Calculations on the gas-phase reaction AlEt3 + H2S → AlEt2(SH) + C2H6 with CCSD(T)//PBE0-D3(BJ) (remark: not checked against measurements) yield a heat of reaction at 298 K (ΔH, negative if exothermic) of -133.7 kJ/mol. With r²SCAN, we obtain for an In atom (bonded to 3 O and 1 H; to 4 O without the defect; 1.87 Å from the defect) at an O vacancy holding one H (charge +1; as H on metal; the missing O was bonded to 2 In and 1 Ga; nearest metals Ga at 1.9 Å, In at 2.4 Å, In at 2.9 Å, Zn at 3.3 Å and Zn at 4.0 Å) in InGaZnO4 (amorphous, low density, 4.75 g/cm³) (remark: such values missed their lab check, which had only other elements; a learned potential made the glass) a C_Q(¹¹⁵In) of 330 MHz and an EFG asymmetry parameter η of 0.53. With PBEsol ΔSCF on r2SCAN+rVV10 geometries, we obtain for a C atom (bonded to 2 O, and to N of the surface) of intact adsorbed CO2 on bare AlN(10-10) (coverage 1.08 per nm²) (remark: its lab check passed, but had no case like this; less sure, as electrons probably drifted into a level that the hole pulls down) a C 1s core-level binding energy (CLBE, from the surface's pre-adsorption vacuum level, aligned to one measured peak) of 294.03 eV. With scalar-relativistic PBE0, we obtain for an isolated pair of neutral Br and Sr atoms (lowest electronic state found, head-on collision, by centre-of-mass energy) (remark: not checked against measurements) a distance of closest approach at 1 eV of 2.008 Å, a distance of closest approach at 3 eV of 1.924 Å, a distance of closest approach at 10 eV of 1.740 Å, a distance of closest approach at 30 eV of 1.485 Å, a distance of closest approach at 100 eV of 1.154 Å and a distance of closest approach at 300 eV of 0.874 Å. With r²SCAN, we obtain for a Ga atom (bonded to 4 O at 1.83 to 1.86 Å) (the higher in coupling of 2 such) in a-InGaZnO (In:Ga:Zn = 2:3:1) (quenched, defect-free, sample ID 1) (remark: such values missed their lab check; a learned potential made the glass) a NQCC C_Q for Ga-71 of 10.5 MHz and an EFG asymmetry parameter η of 0.36. Calculations on interstitial Cu in alpha-Al2O3 (R-3c) (charge +3, spin 1, about S6 symmetry) with DD-PBE0 on HSE06 geometries yield a total aluminum spin population of -0.01 electrons, a total copper spin population of 1.04 electrons and a total oxygen spin population of 0.97 electrons. Calculations on CH2CO* dissociation to CH2C* + O* at the (321) surface of molybdenum with r2SCAN+rVV10//rev-vdW-DF2 (remark: the same calculation in rev-vdW-DF2 missed its lab check) yield an intrinsic activation energy of the surface step, from the adsorbed reactant of 0.38 eV and a transition-state energy relative to the gas-phase reactant of -2.93 eV. With r2SCAN+rVV10, we obtain for the reaction O-H* + AsH3 → O-AsH2* + H2 on amorphous SiO2 with 4.1 OH per nm² (1.45 nm² cell) (remark: one patch of a glass that a learned potential made; the slab has a lower form) a H-H separation at the saddle point (bond formed in the reaction) of 0.82 Å, an As–O separation at the saddle point for the bond that forms of 2.27 Å, a dTS(O–H) of the bond cleaved in the reaction of 1.68 Å, a dTS(As–H) of the bond cleaved in the reaction of 1.89 Å and a lower bound on the imaginary frequency of the transition state of 627 1/cm. Calculations on an N atom (bonded to 2 C and Zr; one of 2 alike) of intact adsorbed ZrCp(NMe2)3 on amorphous HfO2 with 6.7 OH per nm² (coverage 0.84 per nm²) with PBEsol ΔSCF on r2SCAN+rVV10 geometries (remark: its lab check passed, but had no case like this; one small patch, and a learned potential made the glass; a bond of the surface opens) yield a N 1s core-level binding energy (CLBE, from the surface's pre-adsorption vacuum level, aligned to one measured peak) of 402.15 eV. Calculations on the reaction TaCp(CO)4(g) + 2 SiCl4(g) + 13/2 H2(g) → TaSi2(s) + 5/2 C2H4(g) + 4 CO(g) + 8 HCl(g) with r2SCAN+rVV10//rev-vdW-DF2 (remark: this method missed its lab check, putting depositions too far uphill) yield an electronic reaction energy ΔEr of 8.84 eV, a free energy of reaction, ΔGr, at 200 °C and a partial pressure of 1 bar for each gas of 4.90 eV, a free energy of reaction, ΔGr, at 300 °C and a partial pressure of 1 bar for each gas of 4.05 eV and a free energy of reaction, ΔGr, at 400 °C and a partial pressure of 1 bar for each gas of 3.22 eV. Calculations on the (10-11) surface of Ti5Si3 (P63/mcm) (outer planes as cut: TiSi/Ti/Si/Ti2 at depths of 0.0/0.3/0.4/1.0 Å) with rev-vdW-DF2 (remark: not checked against measurements) yield a work function of 4.17 eV. Experiment gives Ti5Si3 (P63/mcm) a work function of 3.71 eV. With r²SCAN, we obtain for the N-doped (11-21)[1-100] symmetric tilt GB in hcp Ru (lowest-energy site, one solute atom per 0.84 nm²) a d_min(N-Ru) at the N solute of 1.92 Å, an atoms-in-molecules (AIM) charge of the N solute atom of -1.07 e and a site volume of the N solute from Voronoi tessellation of 8.6 Å^3. With PBE0-D3(BJ), we obtain for the gas-phase reaction GaMe2(NHtBu) → GaMe2(NH2) + Me2C=CH2 (remark: not checked against measurements) a heat of reaction at 298 K (ΔH, negative if exothermic) of 65.0 kJ/mol and an entropy of reaction, ΔS_rxn (T = 298 K, P = 1 bar) of 188 J/(mol K). Calculations on the gas-phase DEA pathway from Re(OH)4 to the fragment anion OH⁻ and its neutral counterpart Re(OH)3 with B2GP-PLYP-D3(BJ)//ωB97X-D3(BJ) (remark: not checked against measurements) yield a 0 K thermochemical limit for the reaction of 1.67 eV. With rev-vdW-DF2//r2SCAN+rVV10, we obtain for the reaction N-H* + SiH3Me → N-SiH2Me* + H2 (SiH3Me = methylsilane) on a-Si3N4 with 4.3 NH2/nm² and 4.3 NH/nm² (slab cell with a surface area of 1.16 nm²) (remark: not checked against measurements; its edge-sharing tetrahedra may be unusually reactive; one patch of a glass that a learned potential made; the slab has a lower form) a ΔE_rxn (separated reactants → adsorbed products) of -0.79 eV, a reaction energy from the separated reactants to the separated products of -0.70 eV and a desorption energy E_des of the gas-phase product of 0.09 eV. Calculations on a freestanding 0.95-nm-thick (110)-oriented thin film of iridium (#225) (d = 7 ML, current parallel to [001], T = 300 K) with RPBE on rescaled r2SCAN geometries (remark: not checked against measurements) yield a ballistic electrical conductance per unit transverse length of 16.7 G₀/nm, a ballistic electrical conductance divided by cross-section area of 1.35 ×10¹⁵ S/m², a ratio of ballistic conductance per cross-sectional area to that of the bulk of 0.671 and a conductivity relative to bulk at the same constant relaxation time of 0.352. With RPBE, we obtain for Ru/Ag(111) (single adatom) (before reaction with the surface) (remark: the same calculation in r2SCAN+rVV10 missed its lab check) an E_bind vs. free atom (> 0 if bound) of 1.96 eV. With HSE06-D3(BJ)//r2SCAN+rVV10, we obtain for the reaction Zn* + 2 F* + N2H4(g) → Zn vacancy + ZnF2(N2H4)(g) at a top Zn atom (originally bonded to 4 F and 1 O) on fluorinated wurtzite ZnO(10-10), with 11.9 F per nm² (1.34 nm² cell) (remark: not checked against measurements; the surface is metastable, as it has a lower form) an energy of the overall reaction per atom removed of 1.57 eV. With HSE06-D3(BJ)//r2SCAN+rVV10, we obtain for the reaction SbH3(g) → SbH2* + H* (dissociative adsorption) at neighbouring atoms of two dimers in one row (bare Si and bare Si) on clean Si(001)-(2×1) (lateral cell area of 2.36 nm²) (remark: not checked against measurements) an adsorption energy before reaction (negative if bound) of -0.78 eV. With GGA-PBEsol, we obtain for v_Rh-mediated Mn_Rh diffusion in fcc rhodium (path: the lowest for long-range travel) a migration energy ΔEm of 1.79 eV. Calculations on a rhombohedral-stacked MoS2 bilayer in the AbA BcB configuration (with +1% biaxial strain applied, stacking notation starts at the bottom, capitals mark anions) with optB86b-vdW (remark: not checked against measurements) yield an electrostatic potential jump from the vacuum below to the vacuum above of -62.7 mV, a wavenumber of the rigid-layer shear mode of 22.4 1/cm, a layer-breathing mode (LBM) frequency for rigid layers of 36.8 1/cm, a ΔEVB at K (two highest valence bands) of 68 meV and an average electrostatic potential at the top-layer atoms relative to the bottom-layer atoms of -61.2 mV. Calculations on C11b MoSi2 with Cl substituted on Mo sites at the (103)[010] symmetric tilt grain boundary (replacing the least crowded molybdenum atom, one solute atom for every 0.99 nm²) with r²SCAN (remark: not checked against measurements) yield a segregation energy relative to a substitutional site in bulk MoSi2 (negative = favorable segregation) of -0.96 eV. Calculations on a Si vacancy near the interface of SiO2 on Si(001) under 1.5% biaxial compression (7.7 Å into the Si from interface 1, at a site bonded to 4 Si) with r²SCAN (remark: one site in one model; one charge is only metastable; the same calculation in HSE06 missed its lab check) yield a Fermi energy relative to the Si VBM at which charge states +2 and +1 are equally stable of -0.42 eV, a Fermi energy relative to the Si VBM at which charge states +1 and 0 are equally stable of -0.18 eV and a Fermi energy relative to the Si VBM at which charge states -1 and -2 are equally stable of 0.64 eV. Calculations on the gas-phase dissociative electron attachment e⁻ + CH3Br → CH2Br + H⁻ with B2GP-PLYP-D3(BJ)//ωB97X-D3(BJ) (remark: not checked against measurements) yield a 0 K thermochemical limit for the reaction of 3.68 eV. With rev-vdW-DF2, we obtain for Mo(NH)(PF3) adsorbed on Mo/N-terminated β-Mo2N(001) (remark: some starts fell apart, so it may be short-lived) a shortest Mo–N bond length between adsorbate and surface of 2.03 Å, a minimum Mo(ads)-Mo(surf) bond distance of 2.54 Å, a shortest F–Mo bond length between adsorbate and surface of 2.27 Å, a shortest P–Mo bond length between adsorbate and surface of 3.00 Å, a shortest N–Mo bond length between adsorbate and surface of 2.19 Å and a d(Mo–P) in the adsorbate of 2.31 Å. With HISS, we obtain for V_O near the a-Al2O3/a-SiO2 interface (distance to interface 2 = 4.5 Å, in a-SiO2, Si coordination number 2) (remark: one site in one model; a metastable level in HSE06; the same calculation in HSE06 missed its lab check) a defect level (+1/0) above EV of a-Al2O3 of 3.64 eV. Calculations on H_i near the SiO2/4H-SiC interface, polar (0001) and (000-1) faces (0.6 Å into the amorphous SiO2 from interface 1, the Si face, (0001), of 4H-SiC against SiO2, bonded to 1 Si at charge +1, bonded to 1 Si at charge -1) with HISS (remark: one site in one model; the same calculation in HSE06 missed its lab check) yield a Hubbard U of the defect level, U_eff, with q = 0 as the middle charge state of 1.13 eV. With ωB97M-V//ωB97X-D3(BJ), we obtain for the gas-phase ligand exchange WF6 + BH3 → WHF5 + BH2F (remark: not checked against measurements) an enthalpy of the singlet transition state for step 1 of 2 relative to the separated reactants at 298 K of 30.8 kJ/mol. Calculations on a Ga atom (neighbours O at 1.82, 1.84, 1.87 and 1.89 Å; nearest metal Zn at 2.96 Å; 6.97 Å from the defect) at an O vacancy (charge +1; the missing O was bonded to 2 Ga and 1 Zn; nearest metals Zn at 2.0 Å, Ga at 2.3 Å, Ga at 2.4 Å, Ga at 3.0 Å and In at 3.4 Å) in a-InGaZnO (In:Ga:Zn = 1:3:2) with LAK on r2SCAN geometries (remark: a learned potential made the glass; this form is never the stable one in HSE06) yield a s-orbital spin population in the atom's PAW sphere of 0.002 electrons, a p-electron spin moment of the atom within its PAW sphere of 0.001 electrons and a d contribution to the atomic spin moment inside the PAW sphere of 0.001 electrons. Calculations on the Σ11 (77-1)/(-5-57)[1-10] asymmetric tilt grain boundary in rock-salt TiN with RPBE (remark: not checked against measurements) yield a grain boundary energy per unit area of 2.111 J/m^2. Calculations on oxygen at the nitrogen position (ON) in w-indium nitride (in the q = +1 charge state) with HSE06 (partly with r2SCAN force constants) + T-matrix (remark: not checked against measurements; the defect's scattering is probably a little low; a weak resonance can come from the cell's size) yield a phonon-scattering resonance frequency f_res of 5.6 THz. With ωB97X-D3(BJ), we obtain for gaseous V(NMe2)3⁺ (doublet, cation of: tris(dimethylamido)vanadium) a zero-point energy correction of 6.759 eV.